[RPBE//rev-vdW-DF2] elementary step CH₂CHCCH* → CH₂CHCC* + H* on β-Mo₂N(001) (Mo/N termination) (remark: not checked against measurements; the program warned about an electronic state): reaction energy (each species adsorbed separately) = -0.01 eV
[rev-vdW-DF2//r2SCAN+rVV10] α-cristobalite SiO₂(101) surface with a single-silanol density of 4.9 nm⁻², reaction O-Hf(NEtMe)3* + O → O-HfO(NEtMe)2* + NEtMe (ligand's substitution by a radical; following O-H* + Hf(NEtMe)4 → O-Hf(NEtMe)3* + HNEtMe; the grafted Hf is bonded to one O and one OH of the surface), 1.63 nm² cell (remark: not checked against measurements): reaction energy (from the separated reactants to the separated products) = -2.79 eV, reaction energy (from the separated reactants to the separated products, at the best site found) = -2.78 eV
[rev-vdW-DF2] decomposition of adsorbed Al(acac) to adsorbed Al and adsorbed acac on the (111) surface of rhodium, acac: acetylacetonate (remark: this method puts whole depositions too far uphill): reaction energy (each species adsorbed separately) = 1.24 eV
[rev-vdW-DF2] the reaction cyclo[SiSiSi]* → SiSiSi* on Mo(321) (remark: not checked against measurements; an adsorbate's atoms are at most weakly bonded to each other): reaction energy (each species adsorbed separately) = -1.52 eV
[r2SCAN+rVV10//rev-vdW-DF2] dissociation of adsorbed SiFI into adsorbed SiF and I on Ni/Si-terminated NiSi(010) (b < a < c setting) (remark: not checked against measurements): reaction energy (each species adsorbed separately) = -0.32 eV
[RPBE//rev-vdW-DF2] cleavage of hydrogen from surface-bound CH₃CHC, with CH₂CHC and H both staying adsorbed, on RuAl(100) terminated by aluminum (remark: not checked against measurements): reaction energy (each species adsorbed separately) = 0.00 eV
[rev-vdW-DF2] the reaction CHOH* → CH* + OH* on Si-terminated Mo5Si3(110) (remark: not checked against measurements): reaction energy (each species adsorbed separately) = -1.46 eV
[r2SCAN+rVV10//rev-vdW-DF2] decomposition of adsorbed CHCCHCC to adsorbed CHCC and adsorbed CHC on Al/Co-terminated CoAl(110) (remark: not checked against measurements; the slab's lower magnetic state isn't used): reaction energy (each species adsorbed separately) = 0.85 eV
[RPBE//rev-vdW-DF2] the reaction TaBr5* + AlI3* → AlBrI3* + TaBr4* on Al-terminated Al3Ta(110) (remark: this method puts whole depositions too far uphill; a bond is so stretched that an adsorbate may be little more than its pieces): reaction energy (each species adsorbed separately) = -0.34 eV
[r2SCAN+rVV10] AlN(0001) with 3/4 ML NH₂ and 1/4 ML NH₃ on the top-layer Al atoms, reaction N-H* + HfCp(OMe)3 → N-Hf(C5H5)(OMe)2* + MeOH (HfCp(OMe)3 = (cyclopentadienyl)trimethoxohafnium), 1.00 nm² cell (remark: not checked against measurements; the polar slab has an unscreened field): reaction energy (from the separated reactants to the adsorbed products) = -0.31 eV, reaction energy (from the separated reactants to the separated products) = -0.18 eV, desorption energy of the gaseous product = 0.13 eV
[optB88-vdW//rev-vdW-DF2] cleavage of chlorine from surface-bound SiClF, with SiF and Cl both staying adsorbed, on Mo₃Si(110) terminated by silicon (remark: not checked against measurements): reaction energy (each species adsorbed separately) = 0.14 eV
[r2SCAN+rVV10//rev-vdW-DF2] reaction Ru(acac)* → Ru(CH3C(O)CHC(CH2)O)* + H* on Ru(10-11), acac: acetylacetonate (remark: this method puts whole depositions too far uphill; close to its periodic image, so may depend on the cell's size): reaction energy (each species adsorbed separately) = -0.67 eV
[rev-vdW-DF2//r2SCAN+rVV10] monoclinic ZrO₂(1̄11), hydroxylated (4.5 bridging OH per nm²), reaction O-H* + Mo(NMe2)4 → O-Mo(NMe2)3* + HNMe2 (Mo(NMe2)4 = tetrakis(dimethylamido)molybdenum), 1.33 nm² cell (remark: not checked against measurements; its electronic state is in doubt; the gaseous product is hardly bound there): reaction energy (from the separated reactants to the adsorbed products) = -0.62 eV
[r2SCAN+rVV10//rev-vdW-DF2] reaction Al(dmap)(CH3)* → Al(CH3)* + dmap* on Ni(111), dmap: 1-dimethylamino-2-propoxide (remark: this method puts whole depositions too far uphill): reaction energy (each species adsorbed separately) = 0.10 eV
[optB88-vdW//rev-vdW-DF2] reaction SiCH3* → CH3* + Si* on Si-terminated C49-TiSi2(021) (axes a < c < b) (remark: not checked against measurements): reaction energy (each species adsorbed separately) = -0.01 eV
[rev-vdW-DF2] the reaction HCO* → CO* + H* on Ir(211) (remark: not checked against measurements): reaction energy (each species adsorbed separately) = -1.12 eV
[r2SCAN+rVV10] W(110) with 0.9 I per nm² on its terrace, etch step *WI3 + *I → WI4(g) (the W is an adatom, and takes I from the terrace), 1.13 nm² cell (remark: not checked against measurements; the initial surface has a lower form; the open-shell product is less sure): reaction energy (to the separated products) = 8.01 eV
[RPBE//rev-vdW-DF2] formation of CH₃CH(CH₃)CH₃* and Rh(PF₃)₂* from Rh(CH₃CH(CH₂)CH₃)(PF₃)₂* and H* on the Al/Rh-terminated (110) facet of RhAl (remark: this method puts whole depositions too far uphill): reaction energy (each species adsorbed separately) = -1.31 eV
[r2SCAN+rVV10] amorphous TiO₂ with 4.1 OH/nm², reaction Ru(tmm)(CO)3 → Ru(tmm)(CO)2* + CO (Ru(tmm)(CO)3 = tricarbonyl(trimethylenemethane)ruthenium) at a full inhibitor layer of acetylacetone (enol) (bound by Hacac + OH* → C5H7O2* + H2O; 2.0 per nm²), 1.46 nm² cell (remark: not checked against measurements; one patch of a glass that a learned potential made): reaction energy (from the separated reactants to the adsorbed products) = 0.52 eV, reaction energy (from the separated reactants to the separated products) = 0.74 eV
[rev-vdW-DF2] the reaction Cu(dmap)* + O* → Cu(CH3N(CH3)CH2C(CH3)O)* + OH* on Cu(111), dmap: 1-dimethylamino-2-propoxide (remark: this method puts whole depositions too far uphill): reaction energy (each species adsorbed separately) = -0.20 eV
[optB88-vdW//r2SCAN+rVV10] amorphous Si₃N₄ with surface densities of 4.3 NH₂ and 4.3 NH per nm², reaction N-H* + Ru(EtCp)(dmpd) → N-Ru(dmpd)* + EtCpH (Ru(EtCp)(dmpd) = (2,4-dimethylpentadienyl)(ethylcyclopentadienyl)ruthenium) at a full inhibitor layer of acetylacetone (enol) (bound by Hacac + NH2* → C5H7O2* + NH3; 3.4 per nm²), less one molecule per cell,, 1.16 nm² cell (remark: not checked against measurements; its edge-sharing tetrahedra may be unusually reactive; one patch of a glass that a learned potential made; the slab has a lower form): reaction energy (from the separated reactants to the separated products) = 2.03 eV
[rev-vdW-DF2 on r2SCAN+rVV10 geometries] hydrogenated amorphous silicon carbonitride (SiCN:H) with 39% H (modelled as Si36N22C28H54), reaction Si-CH3 + CH3OH → Si-OCH3 + CH4 of one molecule with one Si-CH3 bond, at one 1.86 Å bond picked for a low transition state, with the attacked Si bonded to 2 N and 2 C, and the leaving C to 3 H and 1 Si at angles of 110°, 111° and 112° to the bond (remark: the same calculation in r2SCAN+rVV10 missed its lab check on reaction energies; the glass is a bond-switching model): reaction energy (from the free gas and the empty glass, with the by-product removed to the gas, negative if favourable) = -1.26 eV
[r2SCAN+rVV10] amorphous HfO2 with 6.7 OH per nm², reaction [C4H10O3P]* + Ru(tmm)(CO)3 → [C4H10O3P]Ru(tmm)(CO)2* + CO (Ru(tmm)(CO)3 = tricarbonyl(trimethylenemethane)ruthenium) at a full inhibitor layer of butylphosphonic acid (bound by BuPO3H2 + OH* → PC4H10O3* + H2O; 3.3 per nm²), less one molecule per cell,, 1.19 nm² cell (remark: not checked against measurements; one patch of a glass that a learned potential made; the separated products may be too high): reaction energy (from the separated reactants to the separated products) = 0.78 eV
[HSE06-D3(BJ)//r2SCAN+rVV10] Cl-terminated Si(111) with one Cl per top-layer Si atom, etch step (*Si)SiCl3 + *Si-Cl → *Si-*Si + SiCl4(g), where the two that stay were already bonded before the step (SiCl4 leaving, with a neighbour's Cl; once the site has reacted with 2 HCl), 1.15 nm² cell (remark: r2SCAN+rVV10 missed its lab check on desorption; includes the strain of a crowded layer): reaction energy (to the separated products) = 0.20 eV
[rev-vdW-DF2] elementary step CH₂C(O)CHCC* + * → CCCHCO* + CH₂* on Co(0001) (remark: not checked against measurements): reaction energy (each species adsorbed separately) = 0.35 eV
[RPBE//r2SCAN+rVV10] clean TiN(100), reaction Si(nBu)(OH)3 → Si(nBu)(OH)2* + OH* (Si(nBu)(OH)3 = butyltrihydroxysilane), 1.16 nm² cell (remark: not checked against measurements): reaction energy (from the separated reactants to the adsorbed products) = 0.63 eV
[optB88-vdW//rev-vdW-DF2] *CH₂CHCHCHCCH → *CHCHCHCHCCH + *H on theta-CuAl₂(001) (Al-terminated) (remark: not checked against measurements): reaction energy (each species adsorbed separately) = -0.15 eV
[optB88-vdW//rev-vdW-DF2] dissociation of adsorbed CH₃CH into adsorbed CH₃C and an adsorbed H atom on Al-terminated γ-TiAl(110) (remark: not checked against measurements): reaction energy (each species adsorbed separately) = -0.41 eV
[optB88-vdW//rev-vdW-DF2] AlClI(ads) → AlI(ads) + Cl(ads) on NiAl(110) with mixed Al/Ni termination (remark: this method puts whole depositions too far uphill): reaction energy (each species adsorbed separately) = 0.48 eV
[RPBE//rev-vdW-DF2] surface reaction MoI₄(ads) + SiH₃(ads) → MoI₃(ads) + SiH₃I(ads) on Si-terminated tetragonal MoSi₂(112) (remark: this method puts whole depositions too far uphill): reaction energy (each species adsorbed separately) = -0.83 eV
[optB88-vdW//rev-vdW-DF2] reaction HMe-amd* → Me-amd* + H* on Al/Sc-terminated Al3Sc(111), HMe-amd: N,N'-dimethylacetamidine, Me-amd: N,N'-dimethylacetamidinate (remark: not checked against measurements): reaction energy (each species adsorbed separately) = -0.60 eV